{"compound": "a-HfO2 slab with 6.7 surface OH per nm²", "system": "reaction O-H* + InMe3 → O-InMe2* + CH4 (InMe3 = trimethylindium) at a full inhibitor layer of (dimethylamino)trimethylsilane (bound by SiMe3(NMe2) + H* → SiC3H9* + C2H7N; 2.5 per nm²), 1.19 nm² cell, gas at 10 Pa", "method": "transition-state theory on rev-vdW-DF2//r2SCAN+rVV10", "remark": "not checked against measurements; one patch of a glass that a learned potential made; with estimated vibrations", "Arrhenius activation energy of the reaction from the adsorbed state (250 °C) [eV]": 0.46, "log10 of the rate constant of the reaction from the adsorbed state in s⁻¹ (250 °C)": 8.8, "log10 of the reverse rate constant in s⁻¹ (250 °C)": 1.4, "log10 of the reaction probability per collision (250 °C)": -9.2}
{"compound": "a-SiO2 slab with 4.1 surface OH per nm²", "system": "dicarbonyl(cyclopentadienyl)cobalt adsorbed on a full inhibitor layer of (dimethylamino)trimethylsilane (bound by SiMe3(NMe2) + H* → SiC3H9* + C2H7N; 2.8 per nm²), less one molecule per cell,, 1.45 nm² cell", "method": "optB88-vdW//r2SCAN+rVV10", "remark": "not checked against measurements; one patch of a glass that a learned potential made; the slab has a lower form", "molecular adsorption energy (negative if bound) [eV]": -0.84}